At the r²SCAN level, LaH(CN₂) (space group P2₁/m, monoclinic) shows a principal EFG component V_zz at the H site of -0.29 ×10²¹ V/m², a (V_xx − V_yy)/V_zz at the H site of 0.67, a magnitude of C_Q(H) of 0.020 MHz and a highest-frequency H NQR line of 0.018 MHz. At the r²SCAN level, Ru₃P₂ (space group P3̄m1, trigonal) shows an unscreened intraband plasma energy of 5.35 eV, a lowest unscreened intraband plasma energy over electric-field directions of 4.86 eV, a percentage of solar radiation absorbed by an opaque slab of 45 %, a visible light transmittance of a 10 nm film of 24 % and an avg. Im ε_inter for λ from 800 to 2500 nm of 23. At the r²SCAN level, Y₅RhPd₂ (space group Pbam, orthorhombic) shows a principal EFG component V_zz at the Rh site of -11.0 ×10²¹ V/m², a (V_xx − V_yy)/V_zz at the Rh site of 0.15, a principal EFG component V_zz at the Pd site of -2.62 ×10²¹ V/m², a (V_xx − V_yy)/V_zz at the Pd site of 0.07, a magnitude of C_Q(Pd) of 41.8 MHz and a highest-frequency Pd NQR line of 12.5 MHz. At the r²SCAN level, Pb2Ir2O7 (space group Fd-3m) shows a principal EFG component V_zz at the Pb site of -26.0 ×10²¹ V/m² and a (V_xx − V_yy)/V_zz at the Pb site of 0.00. At the r²SCAN+rVV10 shifted to the HSE06 gap level, rubidium triiodide (space group Pnma, orthorhombic) shows a calculated absorption onset relative to the band gap of 0.11 eV, a photon energy at which the direct absorption coefficient reaches 10 μm⁻¹ of 2.74 eV, an optical absorption coefficient for vertical transitions at a wavelength of 589 nm of 0.00 per μm and a theoretical maximum power conversion efficiency of a 0.5 μm thick solar cell from direct absorption of 8.6 %. According to r²SCAN, Ca₃Ni₂Pd₇ (space group R3̄m, rhombohedral) has a second-order elastic constant C11 of 173 GPa, a second-order elastic constant C12 of 81.7 GPa, a second-order elastic constant C13 of 74.7 GPa, a second-order elastic constant C33 of 191 GPa, a second-order elastic constant C44 of 37.9 GPa and a second-order elastic constant C14 of 12.4 GPa. At the r²SCAN level, LaCuAg₂ (space group C2/c, monoclinic) shows a colour parameter L* of 76, an a* coordinate in CIELAB color space of 0.00, a CIE b* of 6 and a C* (CIELAB color) of 6. According to r²SCAN, Sc2FeGa3 (space group P63/mmc) has a mean atomic volume of 16 Å3/atom. According to r²SCAN+rVV10 shifted to the HSE06 gap, NaAc₂US₆ (space group R3, rhombohedral) has a photon energy at which the direct absorption coefficient reaches 1 μm⁻¹ of 3.66 eV, a calculated absorption onset relative to the band gap of 0.71 eV, a photon energy at which the direct absorption coefficient reaches 10 μm⁻¹ of 3.81 eV, an optical absorption coefficient for vertical transitions at a wavelength of 589 nm of 0.00 per μm and a theoretical maximum power conversion efficiency of a 0.5 μm thick solar cell from direct absorption of 1.2 %. At the r²SCAN level, Sc2PdZn6 (space group C2/m) shows a plasma frequency ω_p of 4.00 eV, an rms band velocity at the Fermi level of 4.79 ×10⁵ m/s, a resistivity–mean free path product (ρλ) of 15.7 ×10⁻¹⁶ Ω m², a min. plasma freq. of 3.41 eV, a maximum plasma frequency of 4.54 eV and a ρ_0λ along the best axis of 12.2 ×10⁻¹⁶ Ω m². At the r²SCAN level, HfPdAu (space group P4/nmm) shows a per-atom electron population of the occupied Hf(5d) states of 3.0, an occupied Hf 5d band centre relative to E_F of -3.04 eV, a per-atom electron population of the occupied Pd(4d) states of 9.2, an occupied Pd 4d band centre relative to E_F of -3.50 eV, a per-atom electron population of the occupied Au(5d) states of 9.5 and an occupied Au 5d band centre relative to E_F of -5.37 eV. According to r²SCAN, Ti4Mn3Au (space group P4/mmm) has a partial DOS of Ti 3d states at E_F per eV and Ti atom of 0.56, a partial DOS of Mn 3d states at E_F per eV and Mn atom of 0.52 and a partial DOS of Au 5d states at E_F per eV and Au atom of 0.14. According to HSE, ScRhF₆ (space group R3̄, rhombohedral) has a calculated smallest direct gap of 4.32 eV, a calculated band-gap energy (incl. SOC) of 4.20 eV and a calculated direct band gap with SOC of 4.27 eV. At the r²SCAN level, Ti₄Rh₂N (space group Fd3̄m, cubic) shows a reflectance (λ = 450 nm) of 54 %, a reflectance (λ = 550 nm) of 49 %, a reflectance (λ = 633 nm) of 49 % and a reflectance (λ = 650 nm) of 50 %. At the r²SCAN level, Ac(SO₄)F (space group C2/m, monoclinic) shows an E_form of -2.8 eV per atom. At the r²SCAN level, SrZnSn (space group P6₃/mmc, hexagonal) shows a percentage of solar radiation absorbed by an opaque slab of 50 %, a visible light transmittance of a 10 nm film of 24 %, a hyperbolic window width of 0.00 eV and an avg. Im ε_inter for λ from 800 to 2500 nm of 11.